DFT results

Task: estimate the r2SCAN+rVV10 result for the band of the umbrella of CH3 bonded to Si (2 modes per cell) at the reacting site after the step SiMe3* → SiMe2* + Me* (earlier: SiMe3(NMe2) dissociates at its bond to NMe2) on bare Al(111) surface (slab model with a cell area of 1.1 nm²) (remark: not checked against measurements; the product may have lower forms).
Answer: infrared intensity (per cell, field normal to the surface) 1.5 km/mol